## a single F adatom on W(211)
PBEsol results
distance to the nearest W atom (at its lowest site): 2.08 Å
height above the clean surface's outermost atom (at its lowest site): 1.63 Å
Bader charge (at its lowest site): -0.70 e
magnitude of its Hirshfeld spin moment (at its lowest site): 0.00 μB